A surface W atom (bonded to H and 10 W, and to C of the adsorbate; level with the adsorbate-free surface's top heavy atom) beside the adsorbed product of the step Me* → CH2* + H* (earlier: Me is adsorbed alone) on bare W(110) (coverage 0.88 per nm²) was studied in r2SCAN ΔSCF on r2SCAN+rVV10 geometries (remark: its lab check passed, but had no case like this; the product may have lower forms), where its core-level W 4f7/2 binding energy (from the Fermi level, calibrated to one measured line) equals 31.36 eV, its core-level W 4f7/2 binding-energy shift (relative to the substrate's own line) equals -0.03 eV, its initial-state part of the W 4f7/2 shift (relative to the substrate's own line) equals 0.14 eV and its final-state (screening) part of the W 4f7/2 shift (relative to the substrate's own line) equals -0.17 eV.